1. 4H-SiC (P63mc), Mg on Si's site next to vanadium (V, which isn't a vacancy) on Si's site, 4H polytype, charge 0, spin 1/2, on the hexagonal site of Si and the quasi-cubic site of Si, about C1 symmetry, nucleus: Si with 4 C at 1.86 to 1.89 Å, 1.86 Å from the atom with the most spin: DD-PBE0 on HSE06 geometries (remark: the isotropic part lacks core polarization) isotropic ²⁹Si hyperfine coupling a 21.7 MHz, axial ²⁹Si hyperfine coupling b (A∥ = a + 2b) 0.17 MHz